Compound  Case  Functional  Remark  Result
bare TiN(100)  reaction SiH3(NSi2H6) → SiH2(NSi2H6)* + H* at a full inhibitor layer of aniline (bound by aniline → C6H6N* + ½ H2; 4.5 per nm²), 1.78 nm² cell, gas at 10 Pa  transition-state theory on r²SCAN+rVV10  not checked against measurements; assumes that the H is carried off; its electronic state is in doubt; with estimated vibrations  log10 of the net rate per site in s⁻¹, ignoring competing reactions (150 °C) -18.6; log10 of the net rate per site in s⁻¹, ignoring competing reactions (250 °C) -16.0; log10 of the net rate per site in s⁻¹, ignoring competing reactions (350 °C) -14.0
bare tetragonal W2N(001), of the β-Mo2N type  reaction Hf(NMe2)4 → Hf(NMe2)3* + NMe2* (Hf(NMe2)4 = tetrakis(dimethylamido)hafnium), 1.46 nm² cell  rev-vdW-DF2//r²SCAN+rVV10  not checked against measurements; its electronic state is in doubt; the slab has a lower form  reaction energy (from the separated reactants to the adsorbed products) -3.84 eV
AlN(0001), with NH2 on three in four of the top Al atoms and NH3 on the rest, carrying the product of Mo(cht)(CO)3 → Mo(cht)(CO)2* + CO  H2 adsorbed, 1.00 nm² supercell, gas pressure 10 Pa  transition-state theory on ωB97M-V//r²SCAN+rVV10  not checked against measurements; the polar slab has an unscreened field  log10 of the equilibrium fractional coverage by the intact molecule, ignoring reactions (250 °C) -7.1
model native oxide of Mo: a-MoO₃, 4.1 OH nm⁻²  reaction Hf(NMe2)4 → Hf(NMe2)3* + NMe2* (Hf(NMe2)4 = tetrakis(dimethylamido)hafnium) at a full inhibitor layer of pyridine (bound by pyridine → C5H4N* + H*; 2.0 per nm²), 1.46 nm² supercell, gas pressure 10 Pa  transition-state theory on rev-vdW-DF2//r²SCAN+rVV10  not checked against measurements; a surface atom is drawn up, over an unknown barrier; from a constrained structure, not a true saddle; its electronic state is in doubt; one patch of a glass that a learned potential made; with estimated vibrations  log10 of the rate constant of the reaction from the adsorbed state in s⁻¹ (250 °C) 8.7
a-HfO₂ surface covered with fluorine at 6.7 atoms/nm²  tricarbonyl(trimethylenemethane)ruthenium adsorbed, in-plane cell area 1.19 nm²  HSE06-D3(BJ)//r²SCAN+rVV10  not checked against measurements; one patch of a glass that a learned potential made; the slab has a lower form  molecular adsorption energy (negative if bound) -1.14 eV
bare (101̄0) face of ruthenium  reaction MoO2Cl2 → MoO2Cl* + Cl* at a full inhibitor layer of aniline (bound by aniline → C6H6N* + ½ H2; 3.3 per nm²), less one molecule per cell,, 0.92 nm² supercell, gas pressure 10 Pa  transition-state theory on optB88-vdW//r²SCAN+rVV10  not checked against measurements; from a constrained structure, not a true saddle; its electronic state is in doubt; r2SCAN+rVV10's magnetism here may be an artefact; the product can fall back, so it assumes a further step that takes 1 s; with estimated vibrations  log10 of the net rate per site in s⁻¹, ignoring competing reactions (250 °C) -4.7; log10 of the net rate per site in s⁻¹, ignoring competing reactions (400 °C) -3.6; log10 of the net rate per site in s⁻¹, ignoring competing reactions (550 °C) -3.7
OH-terminated amorphous SiO₂ (4.1 OH nm⁻²)  reaction O-H* + Ni(dmap)2 → O-Ni(dmap)* + Hdmap (Ni(dmap)2 = bis(1-dimethylamino-2-propoxo)nickel) at a full inhibitor layer of (dimethylamino)trimethylsilane (bound by SiMe3(NMe2) + H* → SiC3H9* + C2H7N; 2.8 per nm²), less one molecule per cell,, 1.45 nm² supercell, gas pressure 10 Pa  transition-state theory on rev-vdW-DF2//r²SCAN+rVV10  not checked against measurements; its electronic state is in doubt; no saddle was found; one patch of a glass that a learned potential made; the products lie above the transition state; the slab has a lower form; with estimated vibrations  log10 of the reaction probability per collision (250 °C) -5.8
bare cubic-phase TaN(100) with a distortion  reaction Ru(dmbd)(CO)3 → Ru(dmbd)(CO)2* + CO* (Ru(dmbd)(CO)3 = tricarbonyl(2,3-dimethylbutadiene)ruthenium), 1.54 nm² supercell, gas pressure 10 Pa  transition-state theory on rev-vdW-DF2//r²SCAN+rVV10  this method missed its lab check on sticking probabilities; a lower path may exist; a structure isn't fully relaxed; an unconfirmed saddle; includes a rearrangement of the surface; its electronic state is in doubt; the adsorbed molecule has a nearly broken bond; the ideal slab's distortion is peculiar to this cell; with estimated vibrations  log10 of the rate constant of the reaction from the adsorbed state in s⁻¹ (250 °C) 7.8
OH-terminated amorphous Ta₂O₅ (4.7 OH nm⁻²)  reaction O-H* + Ru(EtCp)(dmpd) → O-Ru(EtCp)* + Hdmpd (Ru(EtCp)(dmpd) = (2,4-dimethylpentadienyl)(ethylcyclopentadienyl)ruthenium), 1.27 nm² supercell, gas pressure 10 Pa  transition-state theory on optB88-vdW//r²SCAN+rVV10  r2SCAN+rVV10 missed its lab check on sticking probabilities; a lower path may exist; one patch of a glass that a learned potential made; the product can fall back, so it assumes a further step that takes 1 s; the saddle may be that of another motion; the slab has a lower form  log10 of the net rate per site in s⁻¹, ignoring competing reactions (250 °C) -1.9; log10 of the net rate per site in s⁻¹, ignoring competing reactions (350 °C) -0.6; log10 of the net rate per site in s⁻¹, ignoring competing reactions (450 °C) 0.2
bare W(110)  reaction [C2H3O2]* + WF6 → F* + [C2H3O2]WF5* at a full inhibitor layer of acetic acid (bound by AcOH → C2H3O2* + ½ H2; 7.4 per nm²), less one molecule per cell,, 1.48 nm² cell  r²SCAN+rVV10  not checked against measurements; a higher saddle may lie on the way; an unconfirmed saddle; the adsorbed precursor is ionized, so this holds only at about one per cell  activation barrier (from the adsorbed state) 2.66 eV
NH₂/NH-terminated amorphous Si₃N₄ (4.3 NH₂/nm², 4.3 NH/nm²)  reaction N-H* + HfCl4 → N-HfCl3* + HCl at a full inhibitor layer of (3-aminopropyl)triethoxysilane (bound by APTES → SiC9H22NO3* + H*; 1.7 per nm²), less one molecule per cell,, 1.16 nm² supercell, gas pressure 10 Pa  transition-state theory on HSE06-D3(BJ)//r²SCAN+rVV10  not checked against measurements; an unconfirmed saddle; its edge-sharing tetrahedra may be unusually reactive; one patch of a glass that a learned potential made; the separated products may be too high; the slab has a lower form; with estimated vibrations  log10 of the net rate per site in s⁻¹, ignoring competing reactions (150 °C) 0.1; log10 of the net rate per site in s⁻¹, ignoring competing reactions (250 °C) 3.2; log10 of the net rate per site in s⁻¹, ignoring competing reactions (350 °C) 4.1
bare (0001) face of cobalt  reaction CCTBA → C12H9Co2O6* + H* (by C-H scission; CCTBA = dicobalt hexacarbonyl tert-butylacetylene), in-plane cell area 1.47 nm²  r²SCAN+rVV10  -  C-H distance at the transition state (a bond that the reaction breaks) 1.48 Å; lower bound on the transition state's imaginary frequency 866 cm-1; zero-point correction to the transition-state energy (relative to the separated reactants) -0.29 eV
Si(100)-(2×1) surface with one OH and one H per dimer and all OH groups aligned on one side of the row  reaction O-H* + Hf(MeCp)2Me(OMe) → O-Hf(MeCp)2Me* + MeOH (Hf(MeCp)2Me(OMe) = methoxo(methyl)bis(methylcyclopentadienyl)hafnium), 1.18 nm² supercell, gas pressure 10 Pa  transition-state theory on optB88-vdW//r²SCAN+rVV10  r2SCAN+rVV10 missed its lab check on sticking probabilities  log10 of the net rate per site in s⁻¹, ignoring competing reactions (150 °C) 3.8; log10 of the net rate per site in s⁻¹, ignoring competing reactions (250 °C) 2.3; log10 of the net rate per site in s⁻¹, ignoring competing reactions (350 °C) 1.2; log10 of the net rate per site in s⁻¹, ignoring competing reactions (450 °C) 0.4
wurtzite CoO(0001) with 5.7 bridging OH per nm² (a model of cobalt's native oxide)  reaction [C4H9O3P]* + MoCl5 → Cl* + [C4H9O3P]MoCl4* at a full inhibitor layer of butylphosphonic acid (bound by BuPO3H2 → PC4H10O3* + H*; 2.8 per nm²), less one molecule per cell,, 1.40 nm² cell, gas at 10 Pa  transition-state theory on HSE06-D3(BJ)//r²SCAN+rVV10  not checked against measurements; a lower path may exist; from a constrained structure, not a true saddle; its electronic state is in doubt; the reference layer relaxed to a lower form; the top may be a constrained point on the way into the layer; with estimated vibrations  log10 of the rate constant of the reaction from the adsorbed state in s⁻¹ (400 °C) 1.3
OH-terminated wurtzite ZnO(0001) with a bridging hydroxyl density of 5.6 nm⁻²  reaction MoCl5 → MoCl4* + Cl* at a full inhibitor layer of aniline (bound by aniline + OH* → C6H6N* + H2O; 4.9 per nm²), less one molecule per cell,, in-plane cell area 1.44 nm²  HSE06-D3(BJ)//r²SCAN+rVV10  not checked against measurements; the inhibitors move aside, over an unknown barrier; the polar slab has an unscreened field; the top may be a constrained point on the way into the layer; the top of the way in, as none of the reaction's own was located  transition-state energy (relative to the separated reactants) -1.05 eV; shift of the transition-state energy by the inhibitor (inhibited less uninhibited surface, each at its best site) 3.65 eV
a-TiO₂ (4.1 OH nm⁻²) bearing O-Mo(CO)₃(cht·H)* from O-H* + Mo(cht)(CO)₃ → O-Mo(CO)₃(cht·H)*  reaction Mo(CO)3(cht·H)* + H2 → MoH(CO)3(cht·H)* + H* (with that H on an atom that held the fragment), in-plane cell area 1.46 nm²  HSE06-D3(BJ)//r²SCAN+rVV10  not checked against measurements; a higher saddle may lie on the way; one patch of a glass that a learned potential made  activation barrier (from the adsorbed state) 1.08 eV; transition-state energy (relative to the separated reactants) 0.95 eV